| formula | space group | functional | formation energy [eV atom⁻¹] |
|---|---|---|---|
| Lu2TaO5(OH) | Pc | HSE06 hybrid DFT | -3.07 |
| Na2PdGe | P63/mmc | r2SCAN meta-GGA | -0.23 |